DFT results

monoclinic Si<sub>4</sub>C<sub>3</sub>Ge (Pm, #6) by PBE → DOS near E<sub>F</sub> (about ±0.4 eV) 0.121 states/eV per atom
hexagonal SrCuP (P6<sub>3</sub>/mmc, #194) by PBE → DOS near E<sub>F</sub> (about ±0.4 eV) 0.155 states/eV per atom
trigonal Hf<sub>3</sub>W<sub>3</sub>C<sub>5</sub>N (P31m, #157) by optB86b-vdW → DOS near E<sub>F</sub> (about ±0.4 eV) 0.489 states/eV per atom
orthorhombic Si<sub>2</sub>CGe (Pmn2<sub>1</sub>, #31), B<sub>C</sub>, 25% B doping by PBE → DOS near E<sub>F</sub> (about ±0.4 eV) 0.098 states/eV per atom